{"formula": "Ba8Br4P3Sb", "sg": "R-3m", "xc": "r²SCAN+rVV10", "mean Bader basin volume (Ba) [Å³]": 30.3, "mean Bader basin volume (Sb) [Å³]": 54.7, "mean Bader basin volume (P) [Å³]": 44.8, "mean Bader basin volume (Br) [Å³]": 44.5}
{"formula": "KYSnSe4", "sg": "P21", "xc": "r²SCAN+rVV10", "electrons per atom (filled shells, K 3p)": 6.0, "band centre from the valence band top (filled shells, K 3p) [eV]": -13.33, "electrons per atom (filled shells, Y 4d)": 1.7, "electrons per atom (filled shells, Sn 5s)": 1.2, "band centre from the valence band top (filled shells, Sn 5s) [eV]": -7.89, "electrons per atom (filled shells, Sn 5p)": 2.1}
{"formula": "Ga3La3Pd8", "sg": "C2/m", "xc": "r2SCAN meta-GGA", "states at the Fermi level [per eV per atom]": 0.40}
{"formula": "CuHfIrPt", "sg": "Pmmm", "xc": "r2SCAN meta-GGA", "electrons per atom (filled shells, Hf 5d)": 3.0, "band centre from the Fermi level (filled shells, Hf 5d) [eV]": -4.21, "electrons per atom (filled shells, Ir 5d)": 8.1, "band centre from the Fermi level (filled shells, Ir 5d) [eV]": -3.34, "electrons per atom (filled shells, Pt 5d)": 8.9, "band centre from the Fermi level (filled shells, Pt 5d) [eV]": -4.37}
{"formula": "CoNi2PdTe6", "sg": "R3", "xc": "r2SCAN meta-GGA", "electrons per atom (filled shells, Ni 3d)": 8.9, "band centre from the Fermi level (filled shells, Ni 3d) [eV]": -2.24, "electrons per atom (filled shells, Co 3d)": 8.0, "band centre from the Fermi level (filled shells, Co 3d) [eV]": -1.84, "electrons per atom (filled shells, Pd 4d)": 9.2, "band centre from the Fermi level (filled shells, Pd 4d) [eV]": -3.71}
{"formula": "C6H24F2N12O10P2", "sg": "P1", "xc": "r²SCAN+rVV10", "distance to the next valence band [eV]": 0.01}
{"formula": "AlAs2NaRb2", "sg": "Ibam", "xc": "r2SCAN meta-GGA", "r2SCAN gap without the coupling [eV]": 1.62}
{"formula": "Hf2MgSc3", "sg": "P4/mmm", "xc": "r2SCAN meta-GGA", "states at the Fermi level per eV per atom of its element (Sc 3d)": 0.87, "states at the Fermi level per eV per atom of its element (Hf 5d)": 0.93}
{"formula": "CScSnZr", "sg": "P63mc", "xc": "r2SCAN meta-GGA", "mean Bader basin volume (Sc) [Å³]": 11.0, "mean Bader basin volume (Zr) [Å³]": 14.1, "mean Bader basin volume (Sn) [Å³]": 30.9, "mean Bader basin volume (C) [Å³]": 16.5}
{"formula": "Fr4Se4Ti", "sg": "I-42m", "xc": "r²SCAN+rVV10", "electron mass (in the ab plane) [m_e]": 3.1, "electron mass (along c) [m_e]": 2.5}
{"formula": "IrPdZr3", "sg": "Cmcm", "xc": "r2SCAN meta-GGA", "electrons outside the atoms per formula unit": 0.22}
{"formula": "N4PdTi6", "sg": "Cmcm", "xc": "r2SCAN meta-GGA", "resistivity times mean free path along worst axis [×10⁻¹⁶ Ω m²]": 38.2}
{"formula": "BiBr2Cl", "sg": "C2/m", "xc": "r²SCAN+rVV10", "calculated band gap [eV]": 3.12}
{"formula": "GaPtZn", "sg": "P42/mmc", "xc": "r2SCAN meta-GGA", "mean Bader basin volume (Pt) [Å³]": 23.9, "mean Bader basin volume (Zn) [Å³]": 13.4, "mean Bader basin volume (Ga) [Å³]": 14.5}
{"formula": "Ga2InTi3", "sg": "P4/mmm", "xc": "r2SCAN meta-GGA", "interband ε2 (3 eV)": 13, "interband ε2 (5 eV)": 15}
{"formula": "BMoNb", "sg": "Cmcm", "xc": "r2SCAN meta-GGA", "mean interband ε2 from 800 to 2500 nm": 40}
{"formula": "Mo5Ti", "sg": "Cmmm", "xc": "r2SCAN meta-GGA", "states at the Fermi level per eV per atom of its element (Ti 3d)": 0.50, "states at the Fermi level per eV per atom of its element (Mo 4d)": 0.44}
{"formula": "AgAl2Cr", "sg": "P4/mmm", "xc": "r2SCAN meta-GGA", "wavelength (dip in reflectance) [nm]": 700, "reflectance (dip in reflectance) [%]": 48}
{"formula": "As2BaCrO8", "sg": "C2/m", "xc": "r²SCAN+U", "mean Bader basin volume (Ba) [Å³]": 25.1, "mean Bader basin volume (Cr) [Å³]": 6.7, "mean Bader basin volume (As) [Å³]": 7.9, "mean Bader basin volume (O) [Å³]": 15.1}
{"formula": "La2Ti4O11", "sg": "C2/c", "xc": "r2SCAN meta-GGA", "distance to the next valence band [eV]": 0.00}
{"formula": "SrCu3Mn4O12", "sg": "Im-3", "xc": "HSE06 hybrid DFT", "sizes of the largest moments within atomic spheres (Mn) [μB]": 2.63, "sizes of the largest moments within atomic spheres (Cu) [μB]": 0.72}
{"formula": "Li4Pa3PuSe8", "sg": "R-3m", "xc": "r2SCAN meta-GGA", "electrons per atom (filled shells, Se 4p)": 4.6, "band centre from the valence band top (filled shells, Se 4p) [eV]": -3.74}
{"formula": "AlInSr", "sg": "Pnma", "xc": "r2SCAN meta-GGA", "calculated band gap [eV]": 0.00}
{"formula": "BaCaMgBi2", "sg": "Cmc21", "xc": "HSE06 hybrid DFT", "calculated band gap [eV]": 0.60}
{"formula": "Ag2Se3Sn", "sg": "Fdd2", "xc": "r²SCAN+rVV10", "nearest neighbours (Sn–Se) [Å]": 2.52, "nearest neighbours (Ag–Se) [Å]": 2.55}
{"formula": "CaSc4Se5", "sg": "C2/m", "xc": "r2SCAN meta-GGA", "mean Bader basin volume (Ca) [Å³]": 12.9, "mean Bader basin volume (Sc) [Å³]": 11.8, "mean Bader basin volume (Se) [Å³]": 30.7}
{"formula": "BaMg7Zn5", "sg": "Imm2", "xc": "r2SCAN meta-GGA", "states at the Fermi level [per eV per atom]": 0.34}
{"formula": "Y4Ir2Au", "sg": "R-3m", "xc": "r2SCAN meta-GGA", "shear modulus [GPa]": 36.9, "Young's modulus [GPa]": 98.6, "Poisson ratio": 0.34, "density [g/cm³]": 9.55, "hydrostatic bulk modulus [GPa]": 101, "universal anisotropy index": 0.65}
{"formula": "LaO8Rb3V2", "sg": "P21/m", "xc": "r2SCAN meta-GGA", "hole mass (along b) [m_e]": 10, "hole mass (at 5° from a) [m_e]": 11, "hole mass (at 5° from the normal to the ab plane) [m_e]": 32}
{"formula": "FrAs4O6Cl", "sg": "P6/mmm", "xc": "HSE06 hybrid DFT", "calculated band gap [eV]": 4.71}
{"formula": "KCr(C2O4)2·2H2O", "sg": "C2/m", "xc": "r²SCAN+U shifted to the HSE06 gap", "onset of direct absorption at 1 per μm [eV]": 5.27, "calculated onset above band gap [eV]": 0.28, "onset of direct absorption at 10 per μm [eV]": 5.47, "direct absorption at 589 nm [per μm]": 0.00, "efficiency of an ideal solar cell 0.5 μm thick by direct absorption [%]": 0.0}
{"formula": "In3La2Zn", "sg": "Fmmm", "xc": "r2SCAN meta-GGA", "permittivity at 633 nm (ε1)": -3.5, "permittivity at 633 nm (ε2)": 18}